## bare Al(111), surface Al atom (bonded to 9 Al, and to Cl and Ta of the adsorbate; 0.2 Å above the adsorbate-free surface's top heavy atom) beside intact adsorbed TaCl5, coverage 0.91 per nm²
r2SCAN+rVV10 results
shortest Al-Al bond distance: 2.76 Å
upper end of the Al–Al bond-length range: 3.01 Å
aluminum–chlorine bond distance to the adsorbate: 2.59 Å
aluminum–tantalum bond distance to the adsorbate: 2.80 Å